Calculations on As on N's site in beta-Si3N4 (space group P63/m) (charge 0, on the N site with 3 Si at 1.73 to 1.74 Å, atom: Si with 3 N at 1.72 to 1.75 Å and 1 As at 2.19 Å, 2.2 Å from the defect) with r2SCAN meta-GGA yield a net Bader charge on Si in the ground state of 2.83 e and a Bader charge difference Δq of Si (defective minus pristine crystal) of -0.25 e. Calculations on a Cu interstitial defect in disilicon dinitride oxide (space group Cmc2_1) with r2SCAN meta-GGA yield a net atomic charge of Cu from Bader analysis, defect charge state +2 of 1.00 e, a net atomic charge of Cu from Bader analysis, defect charge state +1 of 0.67 e and a net atomic charge of Cu from Bader analysis, defect charge state -1 of -0.19 e.